HSE run on zinc-blende GaAs in F-43m, Mn on Ga's site, charge -1, spin 5/2, about Td symmetry, nucleus: As with 4 Ga at 2.44 to 2.45 Å, 6.2 Å from the atom with the most spin, mean of 12 alike finished: quadrupole coupling eQVzz/h of ⁷⁵As = -10.3 MHz, field-gradient asymmetry η = 0.15, net spin on the atom (in its Voronoi cell) = 0.006 electrons, net s spin on the atom (in its PAW sphere) = 0.001 electrons, net p spin on the atom (in its PAW sphere) = 0.003 electrons